First-principles data

Within r2SCAN+rVV10, interfacial Co in the Ru(0001)/two-layer graphene coincidence supercell (one solute atom per 0.82 nm², matched at 13:16 surface cells, rotated by 13.9°, graphene strained by -1% and -1%) (remark: not checked against measurements; an idealized interface, with no sites tried inside the graphene) is found to have a free-surface segregation energy from a substitutional site in bulk Ru (negative if bound) (solute on the graphene fracture surface) of 3.43 eV. Ti at the (10-12)[1-210] symmetric tilt grain boundary in hcp Ru (one solute atom per 0.69 nm²) was studied in r²SCAN (remark: not checked against measurements), where its free-surface segregation energy from a substitutional site in bulk Ru (negative if bound) (solute at its most stable site on either fracture surface) equals -0.55 eV. Within r²SCAN, zinc at the coincidence-lattice interface of ruthenium (0001) with the titanium-terminated (111) face of TiN (one solute atom per 1.01 nm², matched at 16:13 surface cells, rotated by 13.9°, TiN strained by 0.3% and 0.3%) (remark: not checked against measurements; an idealized interface, with no sites tried inside the TiN; the conductor would break within itself first) is found to have a free-surface segregation energy from a substitutional site in bulk Ru (negative if bound) (solute on the TiN fracture surface) of -0.74 eV. Co-segregated Ru(0001)/TaN(0001) coincidence interface, with TaN in the WC prototype and N-terminated (one solute atom per 1.01 nm², matched at 16:13 surface cells, rotated by 13.9°, TaN strained by 2.2% and 2.2%) was studied in r²SCAN (remark: not checked against measurements; an idealized interface, with no sites tried inside the TaN; the fracture surfaces are metastable), where its free-surface segregation energy from a substitutional site in bulk Ru (negative if bound) (solute on the Ru fracture surface) equals -0.41 eV. Within r²SCAN, Ta at the coincidence-site-lattice interface Ru(0001)/β-Si3N4(0001) (one solute atom per 1.58 nm², matched at 25:3 surface cells, rotated by 30°, Si3N4 strained by 2.6% and 2.6%) (remark: not checked against measurements; an idealized interface, with no sites tried inside the Si3N4; includes a transfer of charge that parted faces wouldn't have) is found to have a free-surface segregation energy from a substitutional site in bulk Ru (negative if bound) (solute on the Si3N4 fracture surface) of 0.85 eV. W dopant at the coincidence-matched Ru(0001)–Ti(0001) heterointerface (one solute atom per 1.01 nm², matched at 16:13 surface cells, rotated by 13.9°, Ti strained by 2.2% and 2.2%) was studied in r²SCAN (remark: not checked against measurements; an idealized interface, with no sites tried inside the Ti; the conductor would break within itself first), where its free-surface segregation energy from a substitutional site in bulk Ru (negative if bound) (solute on the Ti fracture surface) equals 2.91 eV. W-segregated Ru(0001)/3C-SiC(111) coincidence interface, Si-terminated (one solute atom per 0.76 nm², matched at 4:3 surface cells, rotated by 30°, SiC strained by 1.4% and 1.4%) was studied in r²SCAN (remark: not checked against measurements; an idealized interface, with no sites tried inside the SiC; includes a transfer of charge that parted faces wouldn't have), where its free-surface segregation energy from a substitutional site in bulk Ru (negative if bound) (solute on the SiC fracture surface) equals 2.56 eV. copper segregated at the Ru(0001)∥N-terminated wz-AlN(000-1) coincidence interface (one solute atom per 0.76 nm², matched at 4:3 surface cells, rotated by 30°, AlN strained by 0.5% and 0.5%) was studied in r²SCAN (remark: not checked against measurements; an idealized interface, with no sites tried inside the AlN), where its free-surface segregation energy from a substitutional site in bulk Ru (negative if bound) (solute on the Ru fracture surface) equals -0.94 eV. Within r²SCAN, Al at the Ru(0001)/bcc Ta(110) coincidence interface (one solute atom per 0.76 nm², matched at 6:5 surface cells, rotated by 19.5°, Ta strained by 0.2% and -1.8%) (remark: not checked against measurements; an idealized interface, with no sites tried inside the Ta; the conductor would break within itself first) is found to have a free-surface segregation energy from a substitutional site in bulk Ru (negative if bound) (solute on the Ru fracture surface) of -1.05 eV.